Relaxed structures from a DFT study of RuF5 adsorbed on Ru(0001) precovered with 23.6 B per nm²

They can include metastable forms and reference structures, such as a clean host or a free molecule. Learned potentials proposed many of the starting structures, and made any amorphous part.

A slab (B24F5Ru65), relaxed in rev-vdW-DF2 with the first 32 atoms held:
94
Lattice="10.8425 0 0 -5.4212 9.3898 0 0 0 25" pbc="T T F"
Ru 0 1.565 6
Ru 2.711 1.565 6
Ru 5.421 1.565 6
Ru 8.132 1.565 6
Ru -1.355 3.912 6
Ru 1.355 3.912 6
Ru 4.066 3.912 6
Ru 6.777 3.912 6
Ru -2.711 6.26 6
Ru 0 6.26 6
Ru 2.711 6.26 6
Ru 5.421 6.26 6
Ru -4.066 8.607 6
Ru -1.355 8.607 6
Ru 1.355 8.607 6
Ru 4.066 8.607 6
Ru 1.355 0.783 8.138
Ru 4.066 0.783 8.138
Ru 6.777 0.783 8.138
Ru 9.487 0.783 8.138
Ru 0 3.13 8.138
Ru 2.711 3.13 8.138
Ru 5.421 3.13 8.138
Ru 8.132 3.13 8.138
Ru -1.355 5.477 8.138
Ru 1.355 5.477 8.138
Ru 4.066 5.477 8.138
Ru 6.777 5.477 8.138
Ru -2.711 7.825 8.138
Ru 0 7.825 8.138
Ru 2.711 7.825 8.138
Ru 5.421 7.825 8.138
Ru 0.01 1.563 10.236
Ru 2.707 1.572 10.215
Ru -1.362 3.883 10.239
Ru 6.802 3.891 10.237
Ru -2.726 6.256 10.239
Ru 0.001 6.289 10.228
Ru 2.719 6.272 10.213
Ru 5.439 6.277 10.24
Ru -1.344 8.595 10.23
Ru 5.43 1.55 10.265
Ru 8.108 1.553 10.262
Ru 1.387 3.904 10.273
Ru 4.046 3.898 10.277
Ru -4.05 8.589 10.291
Ru 1.395 8.599 10.305
Ru 4.068 8.612 10.254
Ru 4.068 0.781 12.345
Ru 9.467 0.836 12.33
Ru -1.34 5.535 12.321
Ru 1.324 5.473 12.319
Ru 1.286 0.786 12.431
Ru -0.005 3.141 12.352
Ru 5.378 3.066 12.375
Ru 8.105 3.07 12.442
Ru 4.112 5.429 12.37
Ru 6.733 5.501 12.414
Ru -0.019 7.846 12.375
Ru 6.794 0.755 12.586
Ru -2.738 7.849 12.58
Ru 2.739 7.822 12.563
Ru 5.432 7.806 12.555
Ru 2.66 3.216 12.67
B 2.684 6.08 13.733
B -1.275 3.884 13.844
B 2.554 1.532 13.905
B 6.53 3.923 13.871
B -1.219 6.981 14.037
B 4.082 9.002 14.042
B 4.081 2.186 14.104
B 8.036 4.539 14.114
B -2.945 6.306 14.138
B -1.353 8.663 14.063
B -5.095 9.17 14.132
B 5.188 0.586 14.199
B -3.282 9.281 14.242
B 0.181 4.55 14.263
B 3.487 4.486 14.282
B 1.8 4.691 14.31
B 5.952 6.36 14.271
B -4.043 7.752 14.312
B 5.121 4.993 14.392
B 2.423 8.739 14.439
B 8.51 1.059 14.529
B -1.426 5.418 14.605
B 5.124 3.337 14.821
B 3.549 0.673 15.144
F 9.18 1.882 15.404
Ru 6.649 0.78 15.521
F 1.807 8.143 15.586
F 5.804 2.785 15.967
F 3.498 0.743 16.491
F 6.483 0.695 17.392

A slab (B24F5Ru65), relaxed in rev-vdW-DF2 with the first 32 atoms held:
94
Lattice="10.8425 0 0 -5.4212 9.3898 0 0 0 25" pbc="T T F"
Ru 0 1.565 6
Ru 2.711 1.565 6
Ru 5.421 1.565 6
Ru 8.132 1.565 6
Ru -1.355 3.912 6
Ru 1.355 3.912 6
Ru 4.066 3.912 6
Ru 6.777 3.912 6
Ru -2.711 6.26 6
Ru 0 6.26 6
Ru 2.711 6.26 6
Ru 5.421 6.26 6
Ru -4.066 8.607 6
Ru -1.355 8.607 6
Ru 1.355 8.607 6
Ru 4.066 8.607 6
Ru 1.355 0.783 8.138
Ru 4.066 0.783 8.138
Ru 6.777 0.783 8.138
Ru 9.487 0.783 8.138
Ru 0 3.13 8.138
Ru 2.711 3.13 8.138
Ru 5.421 3.13 8.138
Ru 8.132 3.13 8.138
Ru -1.355 5.477 8.138
Ru 1.355 5.477 8.138
Ru 4.066 5.477 8.138
Ru 6.777 5.477 8.138
Ru -2.711 7.825 8.138
Ru 0 7.825 8.138
Ru 2.711 7.825 8.138
Ru 5.421 7.825 8.138
Ru 0.014 1.554 10.21
Ru 5.408 1.596 10.23
Ru 8.156 1.573 10.244
Ru 4.05 3.891 10.236
Ru 2.686 6.269 10.21
Ru 5.452 6.264 10.197
Ru -4.047 8.623 10.237
Ru 2.688 1.589 10.264
Ru -1.391 3.901 10.267
Ru 1.376 3.93 10.254
Ru 6.795 3.913 10.256
Ru -2.711 6.248 10.276
Ru -0.007 6.282 10.259
Ru -1.337 8.594 10.254
Ru 1.378 8.574 10.286
Ru 4.05 8.59 10.282
Ru 4.079 0.84 12.344
Ru 6.758 0.761 12.306
Ru -0.065 3.091 12.344
Ru 4.069 5.449 12.273
Ru 5.483 7.789 12.339
Ru 9.599 0.697 12.434
Ru 1.386 0.818 12.39
Ru 5.354 3.115 12.379
Ru 1.288 5.484 12.4
Ru -1.353 5.446 12.503
Ru -2.779 7.832 12.511
Ru 0.017 7.856 12.471
Ru 6.694 5.497 12.556
Ru 2.71 7.864 12.63
Ru 8.114 3.061 12.674
Ru 2.658 3.155 12.701
B 2.771 6.09 13.735
B 8.156 1.25 13.805
B 0.719 4.109 13.944
B -1.16 2.35 13.961
B 6.554 3.88 13.995
B 8.054 4.713 14.031
B -1.432 6.996 13.965
B -1.37 8.665 13.957
B 2.42 0.04 14.24
B 5.527 0.066 14.243
B 4.088 2.412 14.178
B 3.586 4.555 14.221
B 4.827 8.331 14.226
B 5.208 5.285 14.296
B -3.216 6.549 14.271
B -4.135 8.209 14.282
B 1.723 9.275 14.255
B 2.434 1.772 14.426
B 5.854 6.784 14.447
B 3.39 9.089 14.365
B 3.953 0.771 14.646
B 5.057 3.651 14.654
B 1.937 5.062 14.809
B -1.753 5.669 14.87
F -0.854 2.336 15.324
F 1.835 2.208 15.685
Ru 0.513 3.86 15.919
F -1.039 5.341 16.054
F 1.72 5.56 16.172
F -0.249 3.282 17.616

A slab (B24F5Ru65), relaxed in rev-vdW-DF2 with the first 32 atoms held:
94
Lattice="10.8425 0 0 -5.4212 9.3898 0 0 0 25" pbc="T T F"
Ru 0 1.565 6
Ru 2.711 1.565 6
Ru 5.421 1.565 6
Ru 8.132 1.565 6
Ru -1.355 3.912 6
Ru 1.355 3.912 6
Ru 4.066 3.912 6
Ru 6.777 3.912 6
Ru -2.711 6.26 6
Ru 0 6.26 6
Ru 2.711 6.26 6
Ru 5.421 6.26 6
Ru -4.066 8.607 6
Ru -1.355 8.607 6
Ru 1.355 8.607 6
Ru 4.066 8.607 6
Ru 1.355 0.783 8.138
Ru 4.066 0.783 8.138
Ru 6.777 0.783 8.138
Ru 9.487 0.783 8.138
Ru 0 3.13 8.138
Ru 2.711 3.13 8.138
Ru 5.421 3.13 8.138
Ru 8.132 3.13 8.138
Ru -1.355 5.477 8.138
Ru 1.355 5.477 8.138
Ru 4.066 5.477 8.138
Ru 6.777 5.477 8.138
Ru -2.711 7.825 8.138
Ru 0 7.825 8.138
Ru 2.711 7.825 8.138
Ru 5.421 7.825 8.138
Ru 0.027 1.528 10.242
Ru 5.414 1.568 10.232
Ru -1.383 3.915 10.221
Ru 1.389 3.91 10.235
Ru 2.688 6.24 10.204
Ru 5.458 6.281 10.209
Ru -4.059 8.63 10.249
Ru 2.674 1.573 10.277
Ru 8.153 1.567 10.276
Ru 4.057 3.883 10.252
Ru 6.793 3.92 10.251
Ru -2.693 6.268 10.271
Ru -0.005 6.29 10.271
Ru -1.348 8.59 10.274
Ru 1.351 8.594 10.254
Ru 4.066 8.626 10.271
Ru -0.022 3.104 12.248
Ru 4.104 5.452 12.276
Ru 5.403 7.826 12.338
Ru 4.064 0.788 12.358
Ru 6.795 0.824 12.385
Ru 5.378 3.077 12.38
Ru 8.075 3.111 12.419
Ru 1.287 5.428 12.389
Ru -1.309 5.519 12.431
Ru 2.718 7.79 12.385
Ru 6.706 5.48 12.484
Ru 9.444 0.809 12.583
Ru -2.725 7.772 12.568
Ru 0.05 7.802 12.615
Ru 2.731 3.125 12.693
Ru 1.257 0.865 12.768
B 2.751 6.102 13.675
B -1.242 3.798 13.884
B 1.72 8.783 13.947
B 5.569 0.108 14.023
B 1.032 3.815 13.965
B 6.539 3.919 13.955
B -4.231 8.389 14.015
B 2.627 0.001 14.138
B 8.066 4.527 14.106
B -1.405 6.896 14.089
B 4.159 2.415 14.184
B 3.594 4.674 14.228
B 5.302 5.387 14.223
B -1.273 8.534 14.21
B 3.475 8.63 14.216
B 8.126 0.839 14.339
B -3.102 6.291 14.328
B 2.545 1.753 14.528
B 4.929 7.904 14.501
B 4.085 0.76 14.635
Ru -0.187 2.216 14.625
B 5.033 3.747 14.618
B 6.17 6.81 14.678
B 1.853 5.075 14.78
B -1.699 5.471 15.018
F 7.87 1.617 15.402
F 2.048 2.104 15.778
F -0.361 0.961 16.036
F 1.5 5.618 15.963
F -1.251 5.281 16.27

A slab (B24F5Ru65), relaxed in rev-vdW-DF2 with the first 32 atoms held:
94
Lattice="10.8425 0 0 -5.4212 9.3898 0 0 0 25" pbc="T T F"
Ru 0 1.565 6
Ru 2.711 1.565 6
Ru 5.421 1.565 6
Ru 8.132 1.565 6
Ru -1.355 3.912 6
Ru 1.355 3.912 6
Ru 4.066 3.912 6
Ru 6.777 3.912 6
Ru -2.711 6.26 6
Ru 0 6.26 6
Ru 2.711 6.26 6
Ru 5.421 6.26 6
Ru -4.066 8.607 6
Ru -1.355 8.607 6
Ru 1.355 8.607 6
Ru 4.066 8.607 6
Ru 1.355 0.783 8.138
Ru 4.066 0.783 8.138
Ru 6.777 0.783 8.138
Ru 9.487 0.783 8.138
Ru 0 3.13 8.138
Ru 2.711 3.13 8.138
Ru 5.421 3.13 8.138
Ru 8.132 3.13 8.138
Ru -1.355 5.477 8.138
Ru 1.355 5.477 8.138
Ru 4.066 5.477 8.138
Ru 6.777 5.477 8.138
Ru -2.711 7.825 8.138
Ru 0 7.825 8.138
Ru 2.711 7.825 8.138
Ru 5.421 7.825 8.138
Ru 0.012 1.56 10.216
Ru 5.406 1.595 10.231
Ru 8.155 1.571 10.248
Ru 1.378 3.913 10.235
Ru 4.056 3.895 10.238
Ru 2.697 6.277 10.2
Ru 5.453 6.265 10.196
Ru -4.045 8.627 10.233
Ru 2.695 1.583 10.259
Ru -1.39 3.905 10.295
Ru 6.801 3.921 10.261
Ru -2.712 6.248 10.258
Ru -0.024 6.286 10.258
Ru -1.341 8.592 10.257
Ru 1.377 8.571 10.291
Ru 4.047 8.598 10.276
Ru 6.757 0.755 12.301
Ru 1.321 5.448 12.324
Ru 4.077 5.467 12.268
Ru 5.484 7.792 12.324
Ru 1.389 0.831 12.394
Ru 4.08 0.836 12.356
Ru -0.059 3.082 12.363
Ru 5.366 3.12 12.376
Ru 9.598 0.69 12.459
Ru -2.774 7.83 12.52
Ru 0.003 7.858 12.467
Ru -1.299 5.417 12.648
Ru 6.706 5.5 12.565
Ru 8.1 3.069 12.685
Ru 2.679 3.174 12.713
Ru 2.71 7.849 12.676
B 8.129 1.256 13.803
B 2.712 6.074 13.76
B -1.191 2.353 13.979
B 6.535 3.893 14.01
B 0.204 4.463 13.952
B -1.472 7.021 14.015
B -1.385 8.67 13.985
B 8.021 4.719 14.084
B 2.389 0.046 14.245
B 5.5 0.088 14.244
B 4.106 2.378 14.18
B 3.573 4.577 14.21
B 4.768 8.326 14.18
B 1.861 4.668 14.302
B 5.189 5.287 14.307
B -3.235 6.557 14.292
B -4.152 8.21 14.27
B 1.694 9.285 14.262
B 2.391 1.79 14.395
B 5.829 6.789 14.436
B 3.356 9.109 14.385
B 3.914 0.771 14.667
B 5.026 3.653 14.653
B -1.786 5.688 14.942
F -0.919 2.364 15.33
F 1.762 2.27 15.612
Ru 0.515 3.984 15.886
F -1.105 5.418 16.158
F 1.615 5.33 16.683
F -0.068 3.256 17.567

A slab (B24F5Ru65), relaxed in rev-vdW-DF2 with the first 32 atoms held:
94
Lattice="10.8425 0 0 -5.4212 9.3898 0 0 0 25" pbc="T T F"
Ru 0 1.565 6
Ru 2.711 1.565 6
Ru 5.421 1.565 6
Ru 8.132 1.565 6
Ru -1.355 3.912 6
Ru 1.355 3.912 6
Ru 4.066 3.912 6
Ru 6.777 3.912 6
Ru -2.711 6.26 6
Ru 0 6.26 6
Ru 2.711 6.26 6
Ru 5.421 6.26 6
Ru -4.066 8.607 6
Ru -1.355 8.607 6
Ru 1.355 8.607 6
Ru 4.066 8.607 6
Ru 1.355 0.783 8.138
Ru 4.066 0.783 8.138
Ru 6.777 0.783 8.138
Ru 9.487 0.783 8.138
Ru 0 3.13 8.138
Ru 2.711 3.13 8.138
Ru 5.421 3.13 8.138
Ru 8.132 3.13 8.138
Ru -1.355 5.477 8.138
Ru 1.355 5.477 8.138
Ru 4.066 5.477 8.138
Ru 6.777 5.477 8.138
Ru -2.711 7.825 8.138
Ru 0 7.825 8.138
Ru 2.711 7.825 8.138
Ru 5.421 7.825 8.138
Ru 0.059 1.563 10.248
Ru 8.112 1.562 10.224
Ru -1.355 3.872 10.245
Ru 1.373 3.891 10.246
Ru -2.728 6.263 10.248
Ru -0.029 6.276 10.206
Ru 2.727 6.263 10.177
Ru 5.454 6.293 10.242
Ru 4.079 8.607 10.235
Ru 2.707 1.571 10.262
Ru 5.425 1.553 10.254
Ru 4.06 3.878 10.305
Ru 6.773 3.903 10.293
Ru -4.072 8.612 10.321
Ru -1.363 8.616 10.259
Ru 1.365 8.584 10.255
Ru 1.313 5.49 12.235
Ru 9.513 0.808 12.338
Ru -1.365 5.486 12.334
Ru 4.108 5.474 12.324
Ru 0.036 3.139 12.381
Ru 8.12 3.085 12.379
Ru -0.022 7.807 12.354
Ru 2.698 7.796 12.439
Ru 4.056 0.749 12.458
Ru 6.871 0.714 12.451
Ru 5.422 3.094 12.509
Ru 6.758 5.404 12.487
Ru -2.737 7.766 12.527
Ru 2.711 3.29 12.615
Ru 5.394 7.799 12.58
Ru 1.339 0.852 12.654
B 2.621 6.135 13.675
B 5.533 1.377 13.801
B -1.324 3.797 13.836
B -1.228 8.584 13.932
B 10.708 0.107 14.002
B 2.754 1.782 14.003
B -1.171 6.914 14.022
B 3.766 8.853 13.975
B 5.399 5.703 14.107
B 8.25 0.958 14.184
B 7.982 4.428 14.243
B 1.696 4.788 14.216
B -2.785 6.223 14.243
B 2.058 8.728 14.25
B 2.865 0.152 14.34
B 6.344 4.101 14.312
B 0.106 4.546 14.274
B 3.437 4.77 14.268
B 6.554 7 14.278
B -4.072 8.704 14.268
B 3.864 3.107 14.497
B -1.41 5.325 14.641
F 8.31 1.731 15.295
B 4.876 4.488 15.334
F 1.375 8.328 15.337
Ru 5.553 2.397 15.451
B 3.512 1.635 15.556
F 4.801 4.819 16.654
F 2.935 1.593 16.754
F 5.939 1.415 17.011

A slab (B24Ru64), relaxed in rev-vdW-DF2 with the first 32 atoms held:
88
Lattice="10.8425 0 0 -5.4212 9.3898 0 0 0 25" pbc="T T F"
Ru 0 1.565 6
Ru 2.711 1.565 6
Ru 5.421 1.565 6
Ru 8.132 1.565 6
Ru -1.355 3.912 6
Ru 1.355 3.912 6
Ru 4.066 3.912 6
Ru 6.777 3.912 6
Ru -2.711 6.26 6
Ru 0 6.26 6
Ru 2.711 6.26 6
Ru 5.421 6.26 6
Ru -4.066 8.607 6
Ru -1.355 8.607 6
Ru 1.355 8.607 6
Ru 4.066 8.607 6
Ru 1.355 0.783 8.138
Ru 4.066 0.783 8.138
Ru 6.777 0.783 8.138
Ru 9.487 0.783 8.138
Ru 0 3.13 8.138
Ru 2.711 3.13 8.138
Ru 5.421 3.13 8.138
Ru 8.132 3.13 8.138
Ru -1.355 5.477 8.138
Ru 1.355 5.477 8.138
Ru 4.066 5.477 8.138
Ru 6.777 5.477 8.138
Ru -2.711 7.825 8.138
Ru 0 7.825 8.138
Ru 2.711 7.825 8.138
Ru 5.421 7.825 8.138
Ru 0.03 1.555 10.217
Ru 5.417 1.59 10.245
Ru 8.154 1.57 10.227
Ru 6.789 3.914 10.243
Ru -0.013 6.28 10.247
Ru 2.678 6.27 10.217
Ru 5.454 6.277 10.212
Ru -4.044 8.609 10.245
Ru 2.697 1.588 10.253
Ru -1.386 3.908 10.262
Ru 1.38 3.93 10.261
Ru 4.042 3.896 10.255
Ru -2.708 6.25 10.286
Ru -1.337 8.595 10.259
Ru 1.374 8.591 10.283
Ru 4.058 8.575 10.262
Ru 9.532 0.73 12.333
Ru 4.073 5.495 12.288
Ru 1.373 0.792 12.356
Ru 4.1 0.803 12.364
Ru 6.821 0.798 12.352
Ru -0.085 3.084 12.378
Ru 5.359 3.13 12.379
Ru 1.272 5.476 12.398
Ru 5.462 7.835 12.406
Ru 0.017 7.864 12.427
Ru 8.087 3.077 12.505
Ru -1.368 5.472 12.464
Ru 6.691 5.509 12.546
Ru -2.75 7.833 12.548
Ru 2.678 7.866 12.614
Ru 2.649 3.251 12.728
B 2.709 6.136 13.765
B 2.673 1.571 13.928
B -1.245 2.382 13.869
B 8.383 1.28 14.043
B 0.724 3.91 13.981
B 6.563 3.891 13.977
B 8.093 4.546 14.082
B -1.323 6.961 14.085
B -1.264 8.595 14.059
B 5.615 0.093 14.165
B 4.164 2.365 14.217
B 3.65 4.589 14.233
B -3.228 6.558 14.241
B 5.256 5.249 14.299
B -4.108 8.168 14.349
B 3.514 8.988 14.309
B 1.845 9.345 14.263
B -2.957 9.355 14.305
B 1.977 4.761 14.425
B 4.961 8.248 14.416
B 5.889 6.745 14.497
B 4.005 0.734 14.678
B 5.086 3.622 14.661
B -1.859 5.651 14.745
